Calculated properties

Q: What does HSE06-D3(BJ)//r2SCAN+rVV10 give for the reaction [C2H5S]* + Hf(NMe2)4 → NMe2* + [C2H5S]Hf(NMe2)3 (Hf(NMe2)4 = tetrakis(dimethylamido)hafnium) at a full inhibitor layer of ethanethiol (bound by EtSH + OH* → C2H5S* + H2O; 3.3 per nm²), less one molecule per cell, on a-HfO2 with a surface OH coverage of 6.7 per nm² (simulation cell cross-section 1.19 nm²) (remark: not checked against measurements; an unconfirmed saddle; one patch of a glass that a learned potential made)?
A: The transition-state energy (relative to the separated reactants) is -0.71 eV and the activation barrier (from the adsorbed state) is 0.75 eV.

Q: What does r2SCAN molecular dynamics give for one impact of a neutral 15 eV Ar atom on rearranged form of amorphous SiO2 with F (projectile launched perpendicular to the surface, aimed to miss fluorine 1.4 Å deep by 0.56 Å and silicon 2.3 Å deep by 0.92 Å, 0 K substrate, depths taken from the highest host atom, negative above it) (remark: one trajectory, not a mean; a learned potential made the glass)?
A: The depth of the projectile (at 1.3 fs) is -1.83 Å, the depth of the projectile (at 8.9 fs) is -1.18 Å, the depth of the projectile (at 16.7 fs) is -0.54 Å, the depth of the projectile (at 23.8 fs) is -0.03 Å, the depth of the projectile (at 27.8 fs) is 0.17 Å and the depth of the projectile (at 47.5 fs) is 0.72 Å.

Task: estimate the HISS result for interstitial O in amorphous InGaZnO4 of low density (5.24 g/cm³) (at a site where it rests at charge 0 as a peroxide ion, with O bonded to Ga at 1.89 Å, Zn at 2.11 Å, and O bonded to Ga at 1.93 Å, Zn at 2.18 Å) (remark: a learned potential made the glass; not checked against measurements, and a related check on crystals missed; one site in one model).
Answer: transition level below conduction band (0/-2) 1.47 eV and transition level above valence band (0/-2) 1.91 eV

Q: What does r2SCAN molecular dynamics give for a PKA on the C sublattice of cubic carbon in #227 (E_PKA = 32.6 eV, single run, coordination 4 C, 184-atom box, 0 K, recoil angle ≈3° to [100] and 52° to a PKA-to-neighbor bond vector, impact parameter b = 0.2 Å for C 3.5 Å ahead)?
A: The distance of the struck atom from its site (at 23.96 fs) is 2.38 Å, the distance of the struck atom from its site (at 37.95 fs) is 2.43 Å, the distance of the struck atom from its site (at 53.38 fs) is 2.79 Å, the distance of the struck atom from its site (at 80.5 fs) is 2.96 Å and the distance of the struck atom from its site (at 121.67 fs) is 3.01 Å.

Q: What does HSE06+rVV10 on r2SCAN+rVV10 geometries give for a single K atom adsorbed on unsupported monolayer h-BN with an O-substituted B vacancy (3 rim sites occupied by O) (remark: not checked against measurements)?
A: The barrier to pass through the sheet from where it lands is 6.41 eV.

Q: What does transition-state theory on r2SCAN+rVV10 give for MoO2Cl2 adsorbed on a full inhibitor layer of butanal (bound by butanal → C4H7O* + ½ H2; 4.0 per nm²), less one molecule per cell, on bare W(110) (1.48 nm² cell) (remark: not checked against measurements; with estimated vibrations)?
A: The Arrhenius activation energy of molecular desorption (400 °C) is 4.13 eV, the log10 of the prefactor of molecular desorption in s⁻¹ (400 °C) is 18.0, the log10 of the rate constant of molecular desorption in s⁻¹ (250 °C) is -21.8, the log10 of the rate constant of molecular desorption in s⁻¹ (400 °C) is -12.9 and the log10 of the rate constant of molecular desorption in s⁻¹ (550 °C) is -7.3.

Q: What does r2SCAN give for an O atom (neighbours Ga at 1.84 Å (which has 4 O), In at 2.13 Å (6 O), In at 2.27 Å (6 O); 3.88 Å from the defect) at an O vacancy holding one H (charge +1; as H on metal; the missing O was bonded to 1 In, 1 Ga and 1 Zn; nearest metals Ga at 1.8 Å, Zn at 2.0 Å, In at 2.5 Å, Zn at 3.3 Å and In at 3.8 Å) in amorphous phase of In-Ga-Zn-O with 5:1:6 cation stoichiometry (remark: not checked against measurements; a learned potential made the glass; without the cell's charged background, about 0.2 eV higher per unit of positive charge; with the core hole its sign may differ)?
A: The initial-state O 1s binding-energy shift (relative to its element's mean in the defect-free film) is 0.08 eV and the initial-state O 1s binding-energy shift (relative to the same atom without the defect) is -0.17 eV.

Q: What does DD-r2SCAN give for Cr_Si in beta-silicon nitride in #176 (net magnetization 1 μB (q = +1), 2 μB (q = 0)) (remark: such barriers missed their lab check, and real ones can be far lower)?
A: The Marcus capture barrier (hole capture at charge 0) is 0.00 eV.

Q: What does rev-vdW-DF2 give for surface-bound MoI3 on silicon-terminated Mo5Si3(110)?
A: The shortest bond from adsorbate Mo to surface Si is 2.44 Å, the shortest bond from adsorbate Mo to surface Mo is 2.92 Å, the shortest bond from adsorbate I to surface Mo is 2.78 Å and the longest Mo-I bond length within the adsorbate is 2.92 Å.

Task: estimate the rev-vdW-DF2 result for an ordered monolayer of the sulfonic acid C4H10O3S (R-SO3H → RSO3* + ½ H2, R = butyl) on bare Mo(110) (4.77 molecules per nm², 1 per cell) (remark: not checked against measurements).
Answer: reaction energy per molecule (from the uncoated surface and the gas, negative if favourable) -2.76 eV, reaction energy per area (from the uncoated surface and the gas, negative if favourable) -13.2 eV/nm² and work function of the uncoated surface 4.83 eV

Task: estimate the DD-RSH-CAM result for W_Ga in corundum-type gallia.
Answer: emission width at 300 K (hole capture at charge +2) 0.78 eV

Task: estimate the HSE06 on r2SCAN+rVV10 geometries result for GaN (wurtzite), Mg content 16.7% and Si content 16.7% of cation sites (0 GPa, one Ga32Mg8Si8N48 quasirandom supercell, lowest of the unconstrained ferroelectric switching paths found, 48 formula units).
Answer: calculated band gap (at the transition state) 3.04 eV